{"formula": "ordered MoSe1.5Te0.5", "sg": "P3m1, trigonal", "case": "neutral Mo(Se) (site 1 of 3), 24-atom simulation cell", "xc": "rev-vdW-DF2", "net spin magnetic moment per cell [μB]": 2.002, "max. atomic spin moment ms [μB]": 1.459}
{"formula": "Bi2Te2S", "case": "neutral Te-on-Bi antisite in a sheet, 35-atom cell", "xc": "DFT-r2SCAN", "remark": "doubtful", "net spin magnetic moment per cell [μB]": 0.500, "max. atomic spin moment ms [μB]": 0.107}
{"formula": "Li4Br3Cl", "sg": "Pm-3m", "case": "Te substituting for Br, 1 in 12", "xc": "PBE+D3(BJ)", "net spin magnetic moment per cell [μB]": 1, "max. atomic spin moment ms [μB]": 0.380}
{"formula": "Li16Nb2N8O", "sg": "R-3, rhombohedral", "case": "neutral F(i), 27-atom simulation cell", "xc": "DFT-PBEsol", "net spin magnetic moment per cell [μB]": 1, "max. atomic spin moment ms [μB]": 0.054}
{"formula": "ordered InP0.5As0.5", "sg": "P3m1, trigonal", "case": "neutral V(P) (site 2 of 2), 32-atom simulation cell", "xc": "DFT-PBE", "remark": "doubtful", "net spin magnetic moment per cell [μB]": 0.445, "max. atomic spin moment ms [μB]": 0.032}
{"formula": "ordered GaSe0.875S0.125", "sg": "P3m1, trigonal", "case": "As(Se) (site 4 of 7), 14.3% As substitution", "xc": "r2SCAN+rVV10", "remark": "doubtful", "net spin magnetic moment per cell [μB]": 0.102, "max. atomic spin moment ms [μB]": 0.024}
{"formula": "calcium chloride", "sg": "R-3m, rhombohedral", "case": "Se(Cl), 1/32 substitution", "xc": "r2SCAN+D3(BJ)", "net spin magnetic moment per cell [μB]": 1, "max. atomic spin moment ms [μB]": 0.631}
{"formula": "InGaAlN3", "sg": "Cm", "case": "Cd substituting for In (site 2 of 2), 1 in 6", "xc": "DFT-PBE", "remark": "doubtful", "net spin magnetic moment per cell [μB]": 0.930}
{"formula": "MnIn2O4", "sg": "I4_1/amd, tetragonal", "case": "N(O), 1/16 substitution", "xc": "DFT-PBE", "net spin magnetic moment per cell [μB]": 1, "max. atomic spin moment ms [μB]": 3.978}
{"formula": "magnesium sulfide", "sg": "P3m1, trigonal", "case": "neutral V(Mg) (site 3 of 8), 64-atom simulation cell", "xc": "DFT-r2SCAN", "net spin magnetic moment per cell [μB]": 2, "max. atomic spin moment ms [μB]": 0.410}
{"formula": "W2SSe3", "sg": "P3m1", "case": "neutral W vacancy (next to 6 Se), 24-atom cell", "xc": "DFT-r2SCAN", "remark": "doubtful: the moment doesn't fit the electron count, so bands are partly filled on this k-mesh", "net spin magnetic moment per cell [μB]": 0.753, "max. atomic spin moment ms [μB]": 0.168}
{"formula": "Mg2C2O3S3", "sg": "C2, monoclinic", "case": "N(O) (3-fold site), 1/9 substitution", "xc": "DFT-PBE", "net spin magnetic moment per cell [μB]": 1, "max. atomic spin moment ms [μB]": 0.231}
{"formula": "beta-Si3N4", "sg": "P63/m", "case": "C substituting for N (site 1 of 2), 1 in 16", "xc": "DFT-PBE", "net spin magnetic moment per cell [μB]": 1, "max. atomic spin moment ms [μB]": 0.359}
{"formula": "Al7P2As2Sb3", "sg": "Cm, monoclinic", "case": "Se(As) (site 1 of 2), 1/6 substitution", "xc": "DFT-PBEsol", "remark": "doubtful", "net spin magnetic moment per cell [μB]": 0.257, "max. atomic spin moment ms [μB]": 0.004}
{"formula": "rhombohedral BiFeO3", "sg": "R3c", "case": "Pb substituting for Bi, 1 in 6", "xc": "AM05", "net spin magnetic moment per cell [μB]": 1, "max. atomic spin moment ms [μB]": 3.629}
{"formula": "lithium zinc thiophosphate", "sg": "I-4, tetragonal", "case": "Si(P), 1/5 substitution", "xc": "DFT-r2SCAN", "net spin magnetic moment per cell [μB]": 0.969, "max. atomic spin moment ms [μB]": 0.096}
{"formula": "In2Ga2AlN5", "sg": "Imm2, orthorhombic", "case": "C(N) (next to 2 Al and 2 In), 10% C substitution", "xc": "mBJ", "net spin magnetic moment per cell [μB]": 1, "max. atomic spin moment ms [μB]": 0.364}
{"formula": "Zr3GeO8", "sg": "I-42m, tetragonal", "case": "Sc(Zr) (4-fold site), 1/6 substitution", "xc": "WC", "net spin magnetic moment per cell [μB]": 0.989, "max. atomic spin moment ms [μB]": 0.111}
{"formula": "Mg2Cd2STe3", "sg": "Pmm2, orthorhombic", "case": "Ga(Cd) (next to 4 Te), 1/8 substitution", "xc": "DFT-PBEsol", "remark": "doubtful", "net spin magnetic moment per cell [μB]": 0.497, "max. atomic spin moment ms [μB]": 0.116}
{"formula": "MgCdSSe", "sg": "Pmm2, orthorhombic", "case": "N(Se) (site 1 of 3), 1/6 substitution", "xc": "DFT-PBEsol", "remark": "doubtful: the moment doesn't fit the electron count, so bands are partly filled on this k-mesh", "net spin magnetic moment per cell [μB]": 0.824, "max. atomic spin moment ms [μB]": 0.219}
{"formula": "Pb7S5Te2", "sg": "P-1, triclinic", "case": "neutral Pb(S) (site 3 of 3), 28-atom simulation cell", "xc": "DFT-PBEsol", "remark": "doubtful", "net spin magnetic moment per cell [μB]": 0.396, "max. atomic spin moment ms [μB]": 0.063}
{"formula": "ordered In0.5Ga0.5Se", "case": "Pb(In) in a sheet, 1/8 substitution", "xc": "PBEsol+D3", "net spin magnetic moment per cell [μB]": 1, "max. atomic spin moment ms [μB]": 0.257}
{"formula": "ordered Ga0.5Al0.5N", "sg": "C222, orthorhombic", "case": "Pb(Al), -0.5% equibiaxial strain in (110) ∥ cubic {100}, replacing 1 in every 8", "xc": "PBE+D3(BJ)", "net spin magnetic moment per cell [μB]": 0.926, "max. atomic spin moment ms [μB]": 0.118}
{"formula": "YH3O3", "sg": "P6_3, hexagonal", "case": "Ca(Y), 1/4 substitution", "xc": "DFT (LDA)", "remark": "doubtful", "net spin magnetic moment per cell [μB]": 0.178, "max. atomic spin moment ms [μB]": 0.011}